Simulation summary

Formula & System & Functional & Remark & Result \\
\hline
(Y_Hf, V_O) defect pair at the 180° domain wall parallel to (010) in the polar orthorhombic Pca2₁ phase of Hf$_{0.5}$Zr$_{0.5}$O$_2$ & with the tetragonal pattern reversed and the polar layers in register, which is locally Pbca, cations ordered in planes that alternate along c, charge +1, defect at (0, 0, 0) and (-0.25, -0.25, -0.25) of the non-polar parent's cell, 3-fold O site, one defect per 53 Å² of wall & HSE06 on r²SCAN+rVV10 geometries & not checked against measurements; uncorrected for its images' field, which can attract the wall & defect–wall interaction energy, with attraction counted as positive -0.012 eV; magnitude of the defect energy difference between the two domains 0.705 eV \\
Mg_Al–Hf_Al complex at a (11$\bar{2}$0)-oriented 180° domain wall in wurtzite-phase AlN & armchair inversion domain boundary, charge state 0, defect pair at (0.333, 0.667, 0) and (-0.333, 0.333, -0.5) in the nonpolar parent cell, wall area 107 Å² per pair & HSE06 on r²SCAN+rVV10 geometries & not checked against measurements & defect–wall interaction energy, with attraction counted as positive 0.034 eV; magnitude of the defect energy difference between the two domains 0.068 eV \\
(Al_Zr, V_O) defect pair at the 180° domain wall parallel to (010) in the polar orthorhombic Pca2₁ phase of ZrO$_2$ & with tetragonal displacements inverted across the wall and no slip of the polar layers, giving local Pbca order, defect associate of charge +1 occupying (0, 0, 0) and (-0.25, -0.25, 0.25) in reduced coordinates of the nonpolar parent, 3-fold coordinated oxygen site, 54 Å² of wall per associate & PBEsol on r²SCAN+rVV10 geometries & not checked against measurements; uncorrected for its images' field, which can attract the wall & defect–wall interaction energy, with attraction counted as positive 0.038 eV; magnitude of the defect energy difference between the two domains 0.000 eV \\
Fe in place of Ti paired with a vacancy of O at the head-to-tail 90° domain wall on (101) in tetragonal PbTiO3 & charge +1, defect at (0.5, 0.5, 0.5) and (0.5, 0, 0.5) of the non-polar parent's cell, one defect per 89 Å² of wall & PBEsol on r²SCAN+rVV10 geometries & not checked against measurements; the periodic cell distorts the wall's potential step; uncorrected for its images' field, which can attract the wall & defect–wall interaction energy, with attraction counted as positive 0.257 eV; magnitude of the defect energy difference between the two domains 0.007 eV \\
H in place of O at the 180° domain wall on (010) in polar orthorhombic (Pca21) Hf0.5Zr0.5O2 & with the tetragonal pattern kept and the polar layers in register, cations ordered in planes that alternate along c, charge +1, defect at (0.25, 0.75, 0.25) of the non-polar parent's cell, 3-fold O site, one defect per 53 Å² of wall & LDA on r²SCAN+rVV10 geometries & not checked against measurements; uncorrected for its images' field, which can attract the wall & defect–wall interaction energy, with attraction counted as positive 0.064 eV; magnitude of the defect energy difference between the two domains 0.014 eV \\
(Y_Hf, V_O) defect pair at the 180° domain wall parallel to (010) in the polar orthorhombic Pca2₁ phase of HfO$_2$ & with tetragonal displacements inverted across the wall and no slip of the polar layers, giving local Pbca order, defect associate of charge +1 occupying (0, 0, 0) and (0.25, -0.25, -0.25) in reduced coordinates of the nonpolar parent, 3-fold coordinated oxygen site, 53 Å² of wall per associate & HSE06 on r²SCAN+rVV10 geometries & not checked against measurements; the defect partly reverses its neighbours; the defect changes its form as the wall passes; a layer can be half reversed, so the wall's places are only nominal; uncorrected for its images' field, which can attract the wall & defect–wall interaction energy, with attraction counted as positive -0.058 eV \\
Sc_Al substitutional defect at the 180° DW on (21$\bar{3}$0) in wz-AlN & IDB*, 1 kink/2½ cells, kinks shift with the DW step, ε$_{biaxial}$ = +4% ⊥ polar axis, q = 0, 1 defect/83 Å² of DW & LDA on r²SCAN+rVV10 geometries & not checked against measurements & defect–wall interaction energy, with attraction counted as positive 0.162 eV; magnitude of the defect energy difference between the two domains 0.001 eV \\
O-site vacancy at the (010)-plane 180° domain wall in Pca2₁ orthorhombic HfO$_2$ & with the tetragonal pattern reversed and the polar layers in register, which is locally Pbca, at +1% biaxial strain across the polar axis, charge 0, defect at (0.25, 0.75, 0.25) of the non-polar parent's cell, 3-fold O site, one defect per 53 Å² of wall & LDA on r²SCAN+rVV10 geometries & not checked against measurements & defect–wall interaction energy, with attraction counted as positive 0.015 eV; magnitude of the defect energy difference between the two domains 0.001 eV \\
La-doped 180° (100) domain wall (La on the Hf site) in the polar orthorhombic Pca2_1 phase of HfO$_2$ & tetragonal order parameter of equal sign on both sides, polar layers in registry, charge q = -1, defect at (0.5, 0, 0.5) referred to the nonpolar parent cell, 51 Å² of wall per defect & PBEsol on r²SCAN+rVV10 geometries & not checked against measurements; the fixed cell favours places midway through a step; uncorrected for its images' field, which can attract the wall & defect–wall interaction energy, with attraction counted as positive 0.078 eV \\
Al in place of Hf paired with a vacancy of O at the 180° domain wall on (010) in polar orthorhombic (Pca21) HfO2 & with the tetragonal pattern reversed and the polar layers in register, which is locally Pbca, charge +1, defect at (0, 0, 0) and (-0.25, -0.25, -0.25) of the non-polar parent's cell, 3-fold O site, one defect per 53 Å² of wall & r²SCAN+rVV10 & not checked against measurements; the defect partly reverses its neighbours; the defect changes its form as the wall passes; a layer can be half reversed, so the wall's places are only nominal; uncorrected for its images' field, which can attract the wall & defect–wall interaction energy, with attraction counted as positive -0.068 eV \\
Ti_Al substitutional defect at the 180° DW on (10$\bar{1}$0) in wz-AlN & zigzag-type IDB*, defect charge state +1, defect coverage of one per 93 Å² of wall & r²SCAN+rVV10 & not checked against measurements; uncorrected for its images' field, which can attract the wall & defect–wall interaction energy, with attraction counted as positive 0.061 eV; magnitude of the defect energy difference between the two domains 0.000 eV \\
proton bound to O at the 180° domain wall on (11-20) in R3c LiNbO3 & on the Y wall with the defect in charge state +1 at (0.25, 0.625, 0.875) of the paraelectric parent's rhombohedral cell, one defect every 82 Å² of wall & PBEsol on r²SCAN+rVV10 geometries & not checked against measurements; the defect changes its form as the wall passes; uncorrected for its images' field, which can attract the wall & defect–wall interaction energy, with attraction counted as positive 0.067 eV; magnitude of the defect energy difference between the two domains 0.013 eV \\
N in place of O at the 180° domain wall on (010) in polar orthorhombic (Pca21) ZrO2 & with the tetragonal pattern reversed and the polar layers in register, which is locally Pbca, charge -1, defect at (0.25, 0.25, 0.25) of the non-polar parent's cell, 4-fold O site, one defect per 54 Å² of wall & PBEsol on r²SCAN+rVV10 geometries & not checked against measurements; uncorrected for its images' field, which can attract the wall & defect–wall interaction energy, with attraction counted as positive 0.010 eV; magnitude of the defect energy difference between the two domains 0.000 eV \\
Yb_Al substitutional defect at the 180° DW on (10$\bar{1}$0) in wz-AlN & zigzag-type IDB*, defect charge state 0, defect coverage of one per 185 Å² of wall & PBEsol on r²SCAN+rVV10 geometries & not checked against measurements & defect–wall interaction energy, with attraction counted as positive 0.071 eV; magnitude of the defect energy difference between the two domains 0.000 eV \\
Al-doped 180° (010) domain wall (Al on the Hf site) in the polar orthorhombic Pca2_1 phase of Hf$_{0.5}$Zr$_{0.5}$O$_2$ & with the tetragonal pattern kept and the polar layers in register, cations ordered in planes that alternate along c, at -2% biaxial strain across the polar axis, charge -1, defect at (0, 0, 0) of the non-polar parent's cell, one defect per 53 Å² of wall & HSE06 on r²SCAN+rVV10 geometries & not checked against measurements; the periodic cell distorts the wall's potential step; a lower state, in which the wall leaves or distant rows reverse, isn't counted; uncorrected for its images' field, which can attract the wall & defect–wall interaction energy, with attraction counted as positive 0.360 eV \\
Y-doped 180° (010) domain wall (Y on the Zr site) in the polar orthorhombic Pca2_1 phase of ZrO$_2$ & defect of charge -1 at (0, 0, 0) in paraelectric parent coordinates, one per 54 Å² of Pbca-like wall, tetragonal pattern inverted, polar layers unshifted & r²SCAN on r²SCAN+rVV10 geometries & not checked against measurements; uncorrected for its images' field, which can attract the wall & defect–wall interaction energy, with attraction counted as positive 0.044 eV; magnitude of the defect energy difference between the two domains 0.000 eV \\
Gd in place of Hf at the 180° domain wall on (100) in polar orthorhombic (Pca21) Hf0.5Zr0.5O2 & with the tetragonal pattern kept and the polar layers in register, cations ordered in planes that alternate along c, charge -1, defect at (0, 0, 0) of the non-polar parent's cell, one defect per 51 Å² of wall & LDA on r²SCAN+rVV10 geometries & not checked against measurements; the two domains differ here, though by symmetry they shouldn't; the fixed cell favours places midway through a step; uncorrected for its images' field, which can attract the wall & defect–wall interaction energy, with attraction counted as positive -0.017 eV \\
proton bonded to O at the 180° domain wall on (100) in polar orthorhombic (Pca2₁) HfO$_2$ & tetragonal mode preserved across the wall, polar layers in registry, charge state +1, defect at (0.25, 0.75, 0.25) in the nonpolar parent cell, 3-fold coordinated O site, one defect per 51 Å² of wall & r²SCAN on r²SCAN+rVV10 geometries & not checked against measurements; the fixed cell favours places midway through a step; uncorrected for its images' field, which can attract the wall & defect–wall interaction energy, with attraction counted as positive 0.003 eV \\
Sr-doped 180° (100) domain wall (Sr on the Hf site) in the polar orthorhombic Pca2_1 phase of Hf$_{0.5}$Zr$_{0.5}$O$_2$ & with the tetragonal pattern reversed and the polar layers in register, cations ordered in planes that alternate along c, charge -2, defect at (0, 0, 0) of the non-polar parent's cell, one defect per 51 Å² of wall & PBEsol on r²SCAN+rVV10 geometries & not checked against measurements; uncorrected for its images' field, which can attract the wall & defect–wall interaction energy, with attraction counted as positive 0.254 eV; magnitude of the defect energy difference between the two domains 0.007 eV \\
co-substituted B_Al–O_N pair at the 180° (10$\bar{1}$0) DW in wurtzite-phase AlN & zigzag inversion domain boundary IDB*, charge state +1, defect at fractional coordinates (0.333, 0.667, 0) and (0.333, 0.667, -0.5) of the non-polar parent cell, one defect per 93 Å² of wall & HSE06 on r²SCAN+rVV10 geometries & not checked against measurements; uncorrected for its images' field, which can attract the wall & defect–wall interaction energy, with attraction counted as positive -0.001 eV; magnitude of the defect energy difference between the two domains 0.586 eV \\
O-site vacancy at the (010)-plane 180° domain wall in Pca2₁ orthorhombic ZrO$_2$ & Pbca-like wall, tetragonal distortion reversed, polar layers in registry, charge state +2, defect at (0.25, 0.75, 0.25) in the nonpolar parent cell, 3-fold coordinated O site, one defect per 54 Å² of wall area & r²SCAN+rVV10 & not checked against measurements; uncorrected for its images' field, which can attract the wall & defect–wall interaction energy, with attraction counted as positive -0.004 eV; magnitude of the defect energy difference between the two domains 0.000 eV \\
Ta-doped 180° (010) domain wall (Ta on the Hf site) in the polar orthorhombic Pca2_1 phase of HfO$_2$ & tetragonal order parameter of equal sign on both sides, polar layers in registry, charge q = +1, defect at (0, 0, 0) referred to the nonpolar parent cell, 53 Å² of wall per defect & LDA on r²SCAN+rVV10 geometries & not checked against measurements; uncorrected for its images' field, which can attract the wall & defect–wall interaction energy, with attraction counted as positive 0.182 eV; magnitude of the defect energy difference between the two domains 0.002 eV \\
Si_Ga substitutional defect at the 180° DW on (21$\bar{3}$0) in wz-GaN & stepped IDB* (a kink each 2½ cells), propagating through movement of those kinks, net defect charge +1, one defect in each 87 Å² of wall & PBEsol on r²SCAN+rVV10 geometries & not checked against measurements; uncorrected for its images' field, which can attract the wall & defect–wall interaction energy, with attraction counted as positive 0.180 eV; magnitude of the defect energy difference between the two domains 0.000 eV \\
Ta in place of Hf paired with N in place of O at the 180° domain wall on (010) in polar orthorhombic (Pca21) HfO2 & wall conserving the tetragonal pattern and polar-layer registry, q = 0 complex involving a 3-coordinate O site, at (0, 0, 0) and (0.25, -0.25, 0.25) in the paraelectric parent cell, one per 53 Å² of wall & r²SCAN on r²SCAN+rVV10 geometries & not checked against measurements & defect–wall interaction energy, with attraction counted as positive 0.102 eV; magnitude of the defect energy difference between the two domains 0.476 eV \\
Nd in place of Li at the 180° domain wall on (11-20) in R3c LiNbO3 & the Y wall, charge +2, defect at (0.25, 0.25, 0.25) of the non-polar parent's rhombohedral cell, one defect per 82 Å² of wall & PBEsol on r²SCAN+rVV10 geometries & not checked against measurements; uncorrected for its images' field, which can attract the wall & defect–wall interaction energy, with attraction counted as positive 0.063 eV; magnitude of the defect energy difference between the two domains 0.001 eV \\
Hf_Al substitutional defect at the 180° DW on (10$\bar{1}$0) in wz-AlN & zigzag-type IDB*, defect charge state +1, defect coverage of one per 185 Å² of wall & HSE06 on r²SCAN+rVV10 geometries & not checked against measurements; uncorrected for its images' field, which can attract the wall & defect–wall interaction energy, with attraction counted as positive 0.026 eV; magnitude of the defect energy difference between the two domains 0.000 eV \\
a vacancy of Al at the 180° domain wall on (10-10) in wurtzite AlN & the zigzag inversion boundary IDB*, charge -3, one defect per 93 Å² of wall & r²SCAN+rVV10 & not checked against measurements; uncorrected for its images' field, which can attract the wall & defect–wall interaction energy, with attraction counted as positive 0.644 eV; magnitude of the defect energy difference between the two domains 0.000 eV \\
Ta_Li defect at the (11$\bar{2}$0) 180° domain wall in R3c LiTaO$_3$ & on the Y wall with the defect in charge state +4 at (0.25, 0.25, 0.25) of the paraelectric parent's rhombohedral cell, one defect every 81 Å² of wall & HSE06 on r²SCAN+rVV10 geometries & not checked against measurements; the periodic cell distorts the wall's potential step; uncorrected for its images' field, which can attract the wall & defect–wall interaction energy, with attraction counted as positive 0.041 eV; magnitude of the defect energy difference between the two domains 0.000 eV \\
Sc in place of Hf paired with a vacancy of O at the 180° domain wall on (010) in polar orthorhombic (Pca21) Hf0.5Zr0.5O2 & with the tetragonal pattern reversed and the polar layers in register, which is locally Pbca, cations ordered in planes that alternate along c, charge +1, defect at (0, 0, 0) and (0.25, -0.25, 0.25) of the non-polar parent's cell, 3-fold O site, one defect per 53 Å² of wall & LDA on r²SCAN+rVV10 geometries & not checked against measurements; uncorrected for its images' field, which can attract the wall & defect–wall interaction energy, with attraction counted as positive 0.003 eV; magnitude of the defect energy difference between the two domains 0.001 eV \\
Si-doped 180° (010) domain wall (Si on the Hf site) in the polar orthorhombic Pca2_1 phase of HfO$_2$ & with the tetragonal pattern kept and the polar layers in register, at -1% biaxial strain across the polar axis, charge 0, defect at (0, 0, 0) of the non-polar parent's cell, one defect per 53 Å² of wall & HSE06 on r²SCAN+rVV10 geometries & not checked against measurements; the wall slides freely from some places; the wall is held partway through a step, so it depends on the defects' spacing & defect–wall interaction energy, with attraction counted as positive 0.818 eV \\
a proton bound to O at the 180° domain wall on (11-20) in wurtzite ZnO & the armchair inversion boundary, charge +1, one defect per 116 Å² of wall & r²SCAN on r²SCAN+rVV10 geometries & not checked against measurements; the defect partly reverses its neighbours; uncorrected for its images' field, which can attract the wall & defect–wall interaction energy, with attraction counted as positive 0.326 eV; magnitude of the defect energy difference between the two domains 0.000 eV \\
substitutional K_Ba at the 180° domain boundary on (100) in tetragonal BaTiO$_3$ & epitaxially strained to SrTiO$_3$ (a and b fixed), charge state q = -1, defect at fractional coordinates (0, 0, 0) of the non-polar parent cell, one defect per 65 Å² of wall & r²SCAN on r²SCAN+rVV10 geometries & not checked against measurements; uncorrected for its images' field, which can attract the wall & defect–wall interaction energy, with attraction counted as positive 0.000 eV; magnitude of the defect energy difference between the two domains 0.000 eV \\